Simulation summary

tetragonal K₃SeO₄F (I4/mcm, No. 140)
functional: r2SCAN
volume: 16.8 Å3/atom

orthorhombic C₃H₅As₃O₈ (Cmc2₁, No. 36)
functional: rVV10
E_form: -0.60 eV per atom

cubic Ir₃CuN (Pm3̄m, No. 221)
functional: r2SCAN
DOS near E_F (about ±0.2 eV): 0.619 states/eV per atom
G_VRH: 83.18 GPa
VRH Young's modulus: 227.1 GPa
elastic stiffness constant C11: 436.8 GPa
elastic stiffness constant C12: 201.8 GPa
elastic stiffness constant C44: 65.81 GPa

tetragonal Ti₄FeAl₅ (P4/mmm, No. 123)
functional: PET-OMat-S (machine-learned potential)
elastic stiffness constant C44: 112.6 GPa
VRH Poisson's ratio: 0.247
aggregate compressional wave velocity V_P: 7.125 km s⁻¹
aggregate shear-wave velocity V_S: 4.131 km s⁻¹
elastic-constant Debye temperature T_D: 549.0 K

monoclinic HfSn₂S₅Se (Cm, No. 8)
functional: LDA
electron effective mass: 0.94 m₀

trigonal LaAu₂CuGa₂ (P3̄m1, No. 164)
functional: PET-OMat-S (machine-learned potential)
remark: without LO-TO splitting
highest optical phonon frequency at Γ: 183 cm⁻¹

rhombohedral Sc₄PtAu₂Ga (R3̄m, No. 166)
functional: r2SCAN
volume: 18.8 Å3/atom

rhombohedral CoGaB₂O₆ (R3̄, No. 148), (101̄0)-layered antiferromagnetic order
functional: SOGGA11
magnetization M: 0.00 μB per atom

hexagonal FeNi₅ (P6̄2m, No. 189)
functional: r2SCAN
remark: without LO-TO splitting
highest optical phonon frequency at Γ: 293 cm⁻¹

MoB (I41/amd), -4.5% uniaxial strain along [001]
functional: MACE-MPA-0 (machine-learned potential)
ΔE vs. the undeformed cell: 27.72 meV/atom
σ_uniaxial (tensile > 0): -19.34 GPa

cubic Cs₂LiNF₆ (Fm3̄m, No. 225), under 3 GPa pressure
functional: HSE06
lattice parameter a: 8.309 Å
density: 4.640 g/cm3
average nearest-neighbour interatomic distance: 2.097 Å
minimum distance from N to its nearest neighbors: 1.820 Å
longest center-to-vertex distance in the N coordination polyhedron: 1.820 Å
volumetric change: -6.236 %

tetragonal TaCo₄Al₅ (P4/mmm, No. 123), (001) in-plane biaxial strain of +1%
functional: AM05
DOS near E_F (about ±0.2 eV): 0.534 states/eV per atom

tetragonal BaSrCa₂Te₈ (P422, No. 89)
functional: r2SCAN
E_form: -1.30 eV per atom

trigonal Pb₅HgS₃Te₃ (P3m1, No. 156)
functional: HSE06
calculated band gap E_g: 0.86 eV

trigonal NaCrTe₂ (P3̄m1, No. 164)
functional: PET-OMat-S (machine-learned potential)
elastic stiffness constant C44: 18.66 GPa
VRH Poisson's ratio: 0.258
aggregate compressional wave velocity V_P: 3.539 km s⁻¹
aggregate shear-wave velocity V_S: 2.020 km s⁻¹
elastic-constant Debye temperature T_D: 224.2 K

trigonal AgPtB (P3̄m1, No. 164), -1% axial strain in the [112̄0] direction
functional: r2SCAN
lattice parameter a: 2.972 Å
lattice parameter c: 21.36 Å
density: 12.87 g/cm3
average nearest-neighbour interatomic distance: 2.229 Å
minimum distance from Pt to its nearest neighbors: 2.157 Å
longest center-to-vertex distance in the Pt coordination polyhedron: 2.202 Å